Calculated properties

compound & symmetry & theory & average volume per atom [Å^3/atom] \\
\hline
Ca2HNaSn & P4/mmm & r2SCAN+rVV10 & 22.5 \\
AlMnNd3S7 & P6_3 & r²SCAN & 22.2 \\
Ti3C2O2 & P-3m1 & r2SCAN+rVV10 & 10.7 \\
NiMo3Te4 & P-1 & PBE & 23.2 \\
CrCsF5 & Immm & r2SCAN+U & 16.6 \\
Cl4Cs2Sr & I4/mmm & r2SCAN0 & 39.3 \\
ArO6Os2 & Fd-3m & r2SCAN+rVV10 & 14.2 \\
RhPdBi4 & I422 & r²SCAN & 23.9 \\